DFT results

crystal; symmetry; case; functional; remark; ΔEf [eV]
cubic TaRu3; #221; neutral point defect O_i, 32-atom cell, Ta-rich; r2SCAN; doubtful: it includes the strain energy of another functional's geometry; -1.36
cubic CoNi3Si8; #221; neutral point defect Si_Ni, 24-atom cell, from the pure elements; PBEsol; -; 3.26
orthorhombic In3NPAs; #44; neutral point defect V_In (next to 2 N and 2 P), 30-atom cell, from the pure elements; PBE; doubtful: it includes the strain energy of another functional's geometry; 2.91
NbVMo2S8; P-6m2; neutral Nb-on-Mo antisite, 36-atom cell, from the pure elements; r2SCAN; doubtful: it includes the strain energy of another functional's geometry; -0.71
cubic Ta3Ti; #225; neutral point defect H_i, 32-atom cell, Ti-rich; PBE; -; -0.45
monoclinic ordered Ge0.875Si0.125; #12; neutral point defect V_Ge (site 4 of 5), 32-atom cell, Ge-rich; PBEsol; -; 2.55
trigonal In3Ga3As5Sb; #156; neutral point defect V_Ga (site 2 of 3), 36-atom cell, from the pure elements; r2SCAN; -; 1.37
monoclinic Ge3Si4; #8; neutral point defect V_Si (site 6 of 8), 42-atom cell, Si-rich; LDA; -; 3.04